Calculated properties

formula	symmetry	case	method	remark	result
SrBi$_{2}$ZrO$_{6}$ (strontium bismuth zirconium oxide)	R3, rhombohedral	p-type carriers	r2SCAN + spin-orbit coupling	The holes are so heavy that they may hop rather than move in bands, which the calculation assumes	thermoelectric power at 600 K and a carrier density of 1e+18 cm⁻³ 796 μV K⁻¹; thermoelectric power at 600 K and a carrier density of 1e+19 cm⁻³ 597 μV K⁻¹; thermoelectric power at 600 K and a carrier density of 1e+20 cm⁻³ 398 μV K⁻¹; thermoelectric power at 600 K and a carrier density of 1e+21 cm⁻³ 195 μV K⁻¹
Sr2CuO2Br	R-3m	-	DFT-r2SCAN	-	one-dimensional rms displacement of Sr atoms at 298 K 0.105 angstrom; one-dimensional rms displacement of Cu atoms at 298 K 0.112 angstrom; one-dimensional rms displacement of O atoms at 298 K 0.109 angstrom; one-dimensional rms displacement of Br atoms at 298 K 0.118 angstrom
MgInGaSe$_{4}$ (magnesium indium gallium selenide)	I-4, tetragonal	-	r2SCAN+rVV10	-	highest phonon frequency ω$_{max}$ 311 cm^-1; maximum ω$_{LO}$(Γ) 311 cm^-1; centroid of the phonon DOS 161 cm^-1; Debye temperature θ$_{D}$ from the average phonon frequency 310 K; max. phononic bandgap width 19 cm^-1; zero-point vibrational energy (ZPVE) 30.0 meV atom⁻¹
AlGaMgTe$_{2}$Se$_{2}$	C2, monoclinic	at T = 300 K	r2SCAN+rVV10	-	median mean free path of heat carriers 86 nm; median phonon group velocity (heat-carrying modes) 1.9 km/s; median lifetime of heat-carrying phonons 39 ps